* Fe-Ir compound FeIr5 (Cmmm, No. 65), (151) face: r²SCAN surface energy 2.74 J/m2
* Os-Cu-Al compound Os3CuAl6 (P4/mmm, No. 123), (111) face: r²SCAN surface energy 2.20 J/m2
* bismuthyl fluoride (BiOF) (Pbcm, No. 57), (100) face: r²SCAN surface energy 0.22 J/m2
* Pr4Mn8GeSi3C4 (Pm), (100) surface: r²SCAN surface energy 1.76 J/m2
* Cs10CrO5(N3)5F (P1), (011) surface, no spin: r2SCAN+rVV10 (remark: perhaps lowered by a distortion) surface energy 0.27 J/m2
* elpasolite Cs2NaBiBr6, (100) face: r²SCAN surface energy 0.18 J/m2
* o-hafnium(IV) oxide (Pca21, No. 29), (110) face: r²SCAN surface energy 1.76 J/m2
* francium platinum antimonide (Fr2PtSb2) (Cmcm, No. 63), (100) face: r2SCAN+rVV10 surface energy 0.33 J/m2
* iron monosilicide (FeSi) (C2/m, No. 12), (31-1) face: r²SCAN surface energy 1.94 J/m2
* Hf2Zr2CN3 (R-3m, No. 166), (01-15) face: r²SCAN surface energy 2.02 J/m2
* aluminum bismuth phosphide (Al2BiP) (I-42d, No. 122), (112) face: r2SCAN+rVV10 surface energy 0.90 J/m2
* Rb2PbSn (C2/c), (11-1) surface: r2SCAN+rVV10 surface energy 0.24 J/m2
* Hf3Se (Cmcm), (130) surface: r²SCAN surface energy 1.49 J/m2
* CsTaSeS2 (Cmc21), (010) surface: r2SCAN+rVV10 surface energy 0.23 J/m2
* Nb-V-Cr-Au compound NbV4CrAu2 (P-4m2, No. 115), (210) face: r²SCAN surface energy 2.27 J/m2
* TiRh4Al3 (P4/mmm), (113) surface: r²SCAN surface energy 2.11 J/m2